CCo24S32 (space group No. 166) (NM calculation) was studied in r²SCAN, where its mass per unit volume equals 5.07 g/cm³, its cohesive energy of the solid equals 4.19 eV/atom and its DOS at EF equals 0.598 per eV per atom.

Within r2SCAN+rVV10, La5S2Te5 (space group No. 12) is found to have a formation energy of -2.04 eV/atom.

Ta2Nb6W (space group I4/mmm) was studied in r²SCAN, where its magnetic moment equals 0.00 μB per atom.

Within r²SCAN, a dilute Cu solute in MoB3 (space group R-3m) is found to have a solution energy of Cu of 2.90 eV, an enthalpy of solution of Cu at saturation of 2.90 eV, a relaxation volume of the Cu solute of 8.2 Å^3 and an enthalpy of solution at saturation relative to that from the pure element of 0.00 eV.

Pd on Ag's site in Ag3PS4 (space group Pmn21) was studied in the study of a defect (r2SCAN, along one configuration coordinate), where its defect electron-phonon coupling strength (Huang-Rhys S) equals 11.1 and its width of the acceptor-related luminescence band at room temperature equals 0.31 eV.

Fe6CoSi (space group R-3m) was studied in r²SCAN, where its magnetic moment equals 2.12 μB per atom.

N2O2S2Se (space group No. 15) was studied in r2SCAN+rVV10, where its mass per unit volume equals 2.77 g/cm³, its ΔE vs. competing phases equals 361 meV atom⁻¹ and its cohesive energy of the solid equals 3.56 eV/atom.

Within r²SCAN, dititanium carbide (space group No. 141) is found to have a magnetic moment of 0.00 μB per atom.

CN3Ti4 (space group No. 166) was studied in r²SCAN, where its bulk elastic modulus equals 288 GPa.

Within r²SCAN, InRh7 (space group No. 225) is found to have a formation energy of -0.10 eV/atom.

Within r²SCAN, CoTa5 (space group No. 12) (remark: the magnetic order is undecided) is found to have a largest atomic magnetic moment of 1.46 Bohr magnetons, a spontaneous magnetization of 0.00 T, an absolute spin polarisation at the Fermi level of 0.00 % and an energy of the lowest non-ferromagnetic order relative to the ferromagnetic state of -1 meV per magnetic atom.

Within r2SCAN+rVV10, 3R-niobium diselenide (space group No. 160) (remark: the magnetic order is undecided) is found to have a magnetic moment of 0.30 μB per atom.